Calculated properties

optB88-vdW//r2SCAN+rVV10 gives (benzene)(1,3-cyclohexadiene)ruthenium adsorbed on a full inhibitor layer of acetylacetone (enol) (bound by Hacac + NH2* → C5H7O2* + NH3; 3.4 per nm²) on a-Si₃N₄ surface bearing 4.3 NH₂ groups and 4.3 NH groups per nm² (simulation cell cross-section 1.16 nm²) (remark: not checked against measurements; one patch of a glass that a learned potential made; the slab has a lower form) an E_ads of the molecule (negative = bound) of -0.76 eV.
ωB97M-V//r2SCAN+rVV10 gives tricarbonyl(cycloheptatriene)molybdenum adsorbed on a full inhibitor layer of bis(dimethylamino)dimethylsilane (bound by SiMe2(NMe2)2 + H* → SiC4H12N* + C2H7N; 2.1 per nm²), less one molecule per cell, on amorphous SiO2 with 4.1 OH per nm² (1.45 nm² cell) (remark: not checked against measurements; one patch of a glass that a learned potential made; the reference layer relaxed to a lower form; the slab has a lower form) an E_ads of the molecule (negative = bound) of -0.89 eV.
r2SCAN+rVV10 predicts that bis(cyclopentadienyl)nickel adsorbed on clean ruthenium (0001) surface (simulation cell cross-section 1.01 nm²) (remark: crowded by its periodic images; the adsorbed molecule has a nearly broken bond) has an E_ads of the molecule (negative = bound) of -3.96 eV.
rev-vdW-DF2//r2SCAN+rVV10 gives MoCl5 adsorbed on a full inhibitor layer of 1,2,4-triazole (bound by triazole + OH* → C2H2N3* + H2O; 2.7 per nm²), less one molecule per cell, on amorphous Al2O3 with 7.2 OH per nm² (1.11 nm² cell) (remark: not checked against measurements; includes a rearrangement of the surface; one patch of a glass that a learned potential made; the slab has a lower form) an E_ads of the molecule (negative = bound) of -1.58 eV.
r2SCAN+rVV10 gives MoF6 adsorbed on clean copper (111) surface (simulation cell cross-section 0.88 nm²) an E_ads of the molecule (negative = bound) of -1.54 eV.
optB88-vdW//r2SCAN+rVV10 predicts that tricarbonyl(trimethylenemethane)ruthenium adsorbed on a full inhibitor layer of butanethiol (bound by BuSH → C4H9S* + ½ H2; 5.9 per nm²) on clean molybdenum (110) surface (simulation cell cross-section 1.54 nm²) (remark: not checked against measurements) has an E_ads of the molecule (negative = bound) of -0.48 eV.
optB88-vdW//r2SCAN+rVV10 predicts that MoCl5 adsorbed on a full inhibitor layer of butanal (bound by butanal → C4H7O* + ½ H2; 5.6 per nm²) on TiN(100) (clean surface) (simulation cell cross-section 1.78 nm²) (remark: not checked against measurements; the adsorbed precursor is ionized, so this holds only at about one per cell) has an E_ads of the molecule (negative = bound) of -1.42 eV.
optB88-vdW//r2SCAN+rVV10 predicts that tetrakis(dimethylamido)zirconium adsorbed on a full inhibitor layer of aniline (bound by aniline → C6H6N* + ½ H2; 2.0 per nm²) on bare W(110) (1.48 nm² cell) (remark: not checked against measurements; its electronic state is in doubt) has an E_ads of the molecule (negative = bound) of -1.13 eV.
HSE06-D3(BJ)//r2SCAN+rVV10 gives MoCl5 adsorbed on a full inhibitor layer of ethanol (bound by EtOH + OH* → C2H5O* + H2O; 4.1 per nm²), less one molecule per cell, on amorphous TiO2 with 4.1 OH per nm² (1.46 nm² cell) (remark: not checked against measurements; one patch of a glass that a learned potential made) an E_ads of the molecule (negative = bound) of -1.57 eV.
ωB97M-V//r2SCAN+rVV10 predicts that H2O adsorbed on a full inhibitor layer of hexanethiol (bound by HexSH + OH* → C6H13S* + H2O; 4.2 per nm²) on amorphous HfO₂ with 6.7 OH/nm² (simulation cell cross-section 1.19 nm²) (remark: r2SCAN+rVV10 missed its lab check on layers' densities and losses; one patch of a glass that a learned potential made) has an E_ads of the molecule (negative = bound) of -0.78 eV.